When the gas-phase protolysis WH2Cp2 + CH3SH → WH(CH3S)Cp2 + H2 is calculated with ωB97X-D3(BJ), the r(W–H) of the reacting bond in the first reactant is 1.70 angstrom, the first-reactant Mayer bond order for the W–H bond that undergoes reaction is 0.90, the Hirshfeld charge q_W in reactant 1 is 0.17 e, the length of the reacting H–S bond in the second reactant is 1.34 angstrom and the Mayer's bond order for the reacting hydrogen-sulfur bond in the second-listed reactant is 0.98.